DFT results

4H-silicon carbide, Ni interstitial, 4H polytype, charge +2, spin 1, about C3v symmetry, nucleus: C with 4 Si at 1.88 to 1.90 Å, 5.0 Å from the atom with the most spin, mean of 6 alike; HSE06 hybrid DFT; A_iso(¹³C): 1.52 MHz; ¹³C anisotropic hyperfine parameter b (A∥ = a + 2b): 0.30 MHz; N↑ − N↓ in the atom's Voronoi cell: 0.004 electrons; site-projected net spin of p character (PAW sphere): 0.002 electrons
C (carbon) in Fd-3m, #227, substitutional Cu atom, charge -1, spin 1, about C2v symmetry, nucleus: C with 3 C at 1.47 to 1.50 Å and 1 Cu at 1.77 Å, 1.77 Å from the atom with the most spin, mean of 2 alike; HSE06 hybrid DFT; A_iso(¹³C): 7.71 MHz; ¹³C anisotropic hyperfine parameter b (A∥ = a + 2b): 8.07 MHz; N↑ − N↓ in the atom's Voronoi cell: 0.127 electrons; PAW-sphere s spin population of the atom: 0.005 electrons; site-projected net spin of p character (PAW sphere): 0.081 electrons